Relaxed structures from a DFT study of the reaction CH3* + H* → CH4(g) (recombinative desorption) at two top atoms that face each other across a trough (In-CH3 and P-H) on otherwise clean InP(110)

They can include metastable forms and reference structures, such as a clean host or a free molecule. Learned potentials proposed many of the starting structures, and made any amorphous part.

A slab (CH16In30P30), relaxed in r2SCAN+rVV10 with the first 24 atoms held:
77
Lattice="12.4857 0 0 0 11.7716 0 0 0 25" pbc="T T F"
H 0 1.01 6
H 4.162 1.01 6
H 8.324 1.01 6
H 0 6.896 6
H 4.162 6.896 6
H 8.324 6.896 6
H 2.081 3.589 6.261
H 6.243 3.589 6.261
H 10.405 3.589 6.261
H 2.081 9.475 6.261
H 6.243 9.475 6.261
H 10.405 9.475 6.261
In 0 0 7.429
In 4.162 0 7.429
In 8.324 0 7.429
P 2.081 4.414 7.429
P 6.243 4.414 7.429
P 10.405 4.414 7.429
In 0 5.886 7.429
In 4.162 5.886 7.429
In 8.324 5.886 7.429
P 2.081 10.3 7.429
P 6.243 10.3 7.429
P 10.405 10.3 7.429
P 4.166 1.401 9.524
P 8.326 1.385 9.535
P 12.482 1.398 9.526
In 2.081 2.873 9.486
In 6.252 2.872 9.483
In 10.398 2.873 9.483
P 0.001 7.271 9.543
P 4.163 7.257 9.547
P 8.322 7.28 9.534
In 2.09 8.732 9.456
In 6.233 8.742 9.476
In 10.405 8.746 9.478
In 4.178 11.664 11.549
P 2.084 4.306 11.6
P 6.256 4.317 11.585
P 10.397 4.322 11.587
In 0.003 5.788 11.603
In 4.17 5.788 11.627
In 8.321 5.812 11.599
P 2.081 10.199 11.554
P 6.246 10.173 11.603
P 10.397 10.178 11.604
In 8.316 11.673 11.584
In 12.47 11.662 11.552
P 0.008 1.441 13.592
P 4.178 1.438 13.598
In 2.134 8.633 13.581
P 8.296 1.41 13.651
In 10.382 2.885 13.73
P 0.004 7.248 13.722
P 4.176 7.175 13.744
P 8.315 7.262 13.718
In 6.2 8.702 13.736
In 10.405 8.718 13.741
In 2.111 2.937 13.793
In 6.229 2.964 13.78
In 8.332 11.306 15.306
In 4.41 11.418 15.29
In 12.266 11.411 15.273
In 0.033 5.311 15.383
In 8.28 5.344 15.39
P 2.095 10.346 15.569
In 4.134 5.69 15.911
P 2.099 4.095 16.009
P 6.2 4.14 16.006
P 10.393 4.117 15.969
P 6.296 10.005 15.997
P 10.376 10.01 16.001
H 2.102 9.487 16.694
H 4.475 8.028 17.345
C 3.938 7.103 17.56
H 2.876 7.319 17.697
H 4.328 6.671 18.481
